Computed values

| compound | space group | measured | method | result |
|---|---|---|---|---|
| CsLiSnF6 | F-43m | - | r²SCAN+rVV10 | formation energy per atom -2.95 eV per atom |
| KLaF4 | P4/mmm | - | PBEsol | magnitude ratio of negative to positive mode contributions to the CTE at 300 K (PBEsol) 1 % |
| Na2Ni2TiO5 | Pm, monoclinic | - | r²SCAN+U | formation energy per atom -2.04 eV per atom |
| Ba2BiSbO6 | C2/m | - | PBE | mass density 7.21 g/cm^3; energy above the convex hull of competing phases -28 meV/atom; crystal binding energy relative to isolated atoms 4.78 eV per atom |
| TlSbO3 | R-3 | - | r2SCAN | formation energy per atom -1.40 eV per atom |
| CdMnWI7 | C2/m, monoclinic | - | r²SCAN+U+rVV10 | largest site-resolved magnetic moment 4.62 Bohr magnetons; saturation magnetic polarisation J_s 0.00 T; min(E_non-FM) − E_FM -3 meV per magnetic atom |
| Cs2SeS2 | Cmc21, orthorhombic | - | PBE | mass density 3.64 g/cm^3; energy above the convex hull of competing phases 0 meV/atom; crystal binding energy relative to isolated atoms 2.87 eV per atom |
| Li2AuF5 | P-1, triclinic | - | DD-r²SCANH with spin-orbit coupling | offset of the lowest direct gap above the band gap computed with DD-r²SCANH 0.03 eV |
| β-RuP4 | - | density = 4.84 g/cm³ (h (triclinic), 298 K, X-ray density) | r2SCAN | mass density 4.79 g/cm^3; energy above the convex hull of competing phases -45 meV/atom; crystal binding energy relative to isolated atoms 4.50 eV per atom |
| CuS | Pa-3, cubic | CuS (P63/mmc): formation enthalpy = -53.1 kJ/mol, or -0.275 eV/atom (298 K) | PBE | formation energy per atom -0.09 eV per atom |
| Zr5B4Cl | P-3m1, trigonal | - | PBE | magnetization M 0.00 Bohr magnetons per atom |
| YCrF6 | Fm-3m, cubic | - | harmonic phonons (r²SCAN+U, with PBE+U's Born charges) | lowest optical phonon frequency at Γ from r2SCAN+U (negative if imaginary) -30 1/cm; highest zone-centre mode frequency from r²SCAN+U, neglecting LO–TO splitting 650 1/cm; minimum phonon frequency over cell-doubling q-points calculated with r2SCAN+U (negative values indicate imaginary modes) -29 1/cm; r2SCAN+U most negative phonon frequency (0 if no imaginary modes) -30 1/cm; maximum phonon frequency (r2SCAN+U) 669 1/cm |